Simulation summary

When MgGa2SnAs4 (I-42m) is calculated with PET-MAD-S 1.6 (machine-learned potential) (remark: without LO-TO splitting), the highest-frequency Γ mode without LO–TO splitting is 323 cm^-1. When CrSn2 (I4/mmm, #139) is calculated with DFT (r2SCAN) (remark: without LO-TO splitting), the highest-frequency Γ mode without LO–TO splitting is 223 cm^-1. When Ca2Cu2PAs (P-6m2, #187) is calculated with MACE-MPA-0 (machine-learned potential) (remark: without LO-TO splitting), the highest-frequency Γ mode without LO–TO splitting is 249 cm^-1. When Ba3NAs (P63/mmc, #194) is calculated with PET-OMAD-S+D3(BJ) (machine-learned potential) (remark: without LO-TO splitting), the highest-frequency Γ mode without LO–TO splitting is 490 cm^-1. We ran MACE-MPA-0 (machine-learned potential) on Ti5Ru3 (P4/mmm) (remark: without LO-TO splitting) and found that its highest-frequency Γ mode without LO–TO splitting is 313 cm^-1. We ran DFT-PBEsol on Mg2Sn2P3As (C2, #5) (ε_biax = +2.25% in the (001) plane) (remark: without LO-TO splitting) and found that its highest-frequency Γ mode without LO–TO splitting is 342 cm^-1. We ran SevenNet-0 (machine-learned potential) on 1T-PtTe2 (ε_biax = -1.6% in the (0001) plane) (remark: without LO-TO splitting) and found that its highest-frequency Γ mode without LO–TO splitting is 124 cm^-1. We ran PET-OMAD-S (machine-learned potential) on NaLiSe (P4/nmm) (remark: without LO-TO splitting) and found that its highest-frequency Γ mode without LO–TO splitting is 400 cm^-1.